Calculated properties

Formula	System	Method	Remark	Strongest-binding-site segregation energy, relative to the most stable site in bulk Cu (negative if bound) [eV]
Ag at the Σ5 [001] symmetric tilt grain boundary with (210) boundary plane in fcc Cu	1.17 solute atoms per nm²	r2SCAN meta-GGA	this method missed its lab check	-0.59